Calculated properties

Formula	Space group	Case	Theory	Remark	Result
ZrTiN2	C2/m, no. 12	ordered, space group C2/m	DFT (PBEsol)	-	calculated energy gap 0.0 eV
Ag6MnO4	P6_3mc, no. 186	-	DFT (r2SCAN)	doubtful: it includes the strain energy of another functional's geometry	formation energy -0.4 eV atom⁻¹
Ag3SBr	R32, no. 155	-	MS2	doubtful: it includes the strain energy of another functional's geometry	relative energy vs. the R3 polymorph 23.14 meV per atom
Ga3PAs2	Imm2, no. 44	keeping the Ga3PSb2 lattice	r2SCAN+D3(BJ)-ATM	-	calculated energy gap 0.2 eV